Calculated properties

With r2SCAN ΔSCF, we obtain for an O atom (neighbours Ga at 1.85 Å (which has 4 O), Zn at 2.11 Å (5 O), In at 2.13 Å (6 O), In at 2.24 Å (6 O)) in amorphous 2:3:1 indium-gallium-zinc oxide (non-defective cell, melt-quench realization 3) (remark: not checked against measurements; a learned potential made the glass) an O 1s core-level binding energy shift relative to the O average in the defect-free film of -0.19 eV.